First-principles data

We ran DFT-r2SCAN on amorphous Zr84Si11Sr5 oxide (remark: a learned potential made the glass) and found that its low-frequency dielectric constant is 19.8.
When a-Se₈₁Sb₁₃In₆ is calculated with DFT-r2SCAN (remark: a learned potential made the glass), the low-frequency dielectric constant is 14.5.
When amorphous As40Ge25Se35 is calculated with DFT-r2SCAN (remark: a learned potential made the glass), the low-frequency dielectric constant is 13.2.
When amorphous Al21Si10Te69 oxide is calculated with DFT-r2SCAN (remark: a learned potential made the glass), the low-frequency dielectric constant is 14.7.
We ran DFT-r2SCAN on a-Si₀.₇₈B₀.₂₂O₀.₉₆N₀.₆₂ (remark: a learned potential made the glass) and found that its low-frequency dielectric constant is 5.09.
We ran DFT-r2SCAN on amorphous Hf38La33Si29 oxide (remark: a learned potential made the glass) and found that its low-frequency dielectric constant is 16.8.
When a-HfO₂-Nb₂O₅-ZrO₂ (30.4 mol% ZrO₂ and 17 mol% Nb₂O₅, balance HfO₂) is calculated with DFT-r2SCAN (remark: a learned potential made the glass), the low-frequency dielectric constant is 21.7.
We ran DFT-r2SCAN on amorphous Al39Ta31Ti30 oxide (remark: a learned potential made the glass) and found that its low-frequency dielectric constant is 16.1.
When amorphous Sn57Zn24In11Hf8 oxide is calculated with DFT-r2SCAN (remark: a learned potential made the glass), the low-frequency dielectric constant is 14.1.
When a-HfO₂-BaO (48 mol% BaO, balance HfO₂) is calculated with DFT-r2SCAN (remark: a learned potential made the glass), the low-frequency dielectric constant is 15.7.
We ran DFT-r2SCAN on a-Si₀.₇₇Ca₀.₂₃O₀.₂₉N₀.₉₈ (remark: a learned potential made the glass) and found that its low-frequency dielectric constant is 10.5.
When amorphous Al₂O₃/SiO₂-doped HfO₂ (15.6 mol% Al₂O₃ and 9.2 mol% SiO₂) is calculated with DFT-r2SCAN (remark: a learned potential made the glass), the low-frequency dielectric constant is 14.2.
We ran DFT-r2SCAN on amorphous Si66Ca21Y13 oxynitride with 29% N (remark: a learned potential made the glass) and found that its low-frequency dielectric constant is 9.74.
When a-Al₂O₃-HfO₂-ZrO₂-SiO₂ (26.4 mol% ZrO₂, 25.8 mol% Al₂O₃ and 20.1 mol% SiO₂, balance HfO₂) is calculated with DFT-r2SCAN (remark: a learned potential made the glass), the low-frequency dielectric constant is 12.5.
We ran DFT-r2SCAN on amorphous BaO/ZrO₂-doped TiO₂ (8 mol% BaO and 6 mol% ZrO₂) (remark: a learned potential made the glass) and found that its low-frequency dielectric constant is 29.6.
When a-In₂O₃-MgO (43.8 mol% MgO, balance In₂O₃) is calculated with DFT-r2SCAN (remark: a learned potential made the glass), the low-frequency dielectric constant is 14.7.
When a-Se₈₁Sb₁₂Ge₇ is calculated with DFT-r2SCAN (remark: a learned potential made the glass), the low-frequency dielectric constant is 10.5.
When amorphous B₂O₃/Na₂O-doped SiO₂ (18 mol% B₂O₃ and 6.2 mol% Na₂O) is calculated with DFT-r2SCAN (remark: a learned potential made the glass), the low-frequency dielectric constant is 4.44.
We ran DFT-r2SCAN on amorphous Zn79In21 oxide (remark: a learned potential made the glass) and found that its low-frequency dielectric constant is 13.4.
We ran DFT-r2SCAN on a-Se₅₇Ge₄₃ (remark: a learned potential made the glass) and found that its low-frequency dielectric constant is 16.1.
We ran DFT-r2SCAN on amorphous Zn70Si23Hf7 oxide (remark: a learned potential made the glass) and found that its low-frequency dielectric constant is 10.4.
When amorphous Hf35Zr32Si17Ba16 oxide is calculated with DFT-r2SCAN (remark: a learned potential made the glass), the low-frequency dielectric constant is 16.1.
When a-Se₆₁As₂₈In₁₁ is calculated with DFT-r2SCAN (remark: a learned potential made the glass), the low-frequency dielectric constant is 14.8.
When a-HfO₂-Al₂O₃-BaO (21.8 mol% BaO and 14.9 mol% Al₂O₃, balance HfO₂) is calculated with DFT-r2SCAN (remark: a learned potential made the glass), the low-frequency dielectric constant is 15.3.